{"compound": "amorphous InGaZnO4 of low density (5.53 g/cm³)", "system": "H atom (neighbours In at 1.97 Å (which has 4 O), In at 1.98 Å (5 O), In at 2.40 Å (4 O); nearest O at 2.43 and 2.50 Å) at an O vacancy holding one H (charge 0; as H on metal; the missing O was bonded to 3 In and 1 Zn; nearest metals In at 1.8 Å, Zn at 2.2 Å, In at 2.5 Å, In at 2.7 Å and In at 2.8 Å)", "method": "LAK on r2SCAN geometries", "remark": "a learned potential made the glass; it may ionize in a larger cell; this form is never the stable one in HSE06", "s-orbital spin population in the atom's PAW sphere [electrons]": 0.015}